Compound & Symmetry & Functional & Result \\
\hline
Zn2AsN3 & Cmc21 & HSE06 & volume 11.5 Å³/atom \\
P$_{4}$Y$_{2}$Zn$_{3}$ & No. 156 & r²SCAN & density 4.58 g/cm³; energy above competing phases -2 meV/atom; cohesive energy 3.91 eV/atom; states at Fermi level 0.03 per eV per atom \\
NbS$_{3}$-I & - & r²SCAN+rVV10 & volume 19.2 Å³/atom \\
Cs$_{2}$FH$_{4}$HgK & No. 140 & r²SCAN & formation energy -0.76 eV/atom \\
AgS$_{2}$Sc & No. 5 & r²SCAN & net magnetic moment 0.00 μB/atom \\
LiUO3 & R3c & r²SCAN+U & largest atomic moment 0.93 μB; magnetisation 0.00 T; lead of parallel spins over the best other order -7 meV per magnetic atom \\
F$_{2}$Sn & No. 15 & the Bethe-Salpeter equation (on r²SCAN's bands) & binding energy of the lowest singlet exciton by the Bethe-Salpeter equation 0.731 eV; height of the first bright exciton above the lowest singlet 0.000 meV; separation of the lowest singlet from the first that isn't dark 0.000 meV; total oscillator strength of the first bright exciton 5.78 per nm³; best-polarised oscillator strength of the first bright exciton 17.4 per nm³; height of the lowest singlet exciton above the lowest triplet 855.6 meV \\
AlHTiZr$_{2}$ & No. 123 & linear response in PBEsol & electron-phonon coupling λ 0.59 \\
AgBiCdF$_{6}$ & No. 174 & r²SCAN+rVV10 & volume 12.8 Å³/atom \\
MgGa2As2S4 & P-3m1 & HSE06 & computed least direct gap 1.59 eV \\
CaZrF6 & P42/mcm & PBE0 & computed band gap 9.61 eV \\
beta-Br$_{2}$Sr & - & r²SCAN & electronic permittivity by r2SCAN 3.13 \\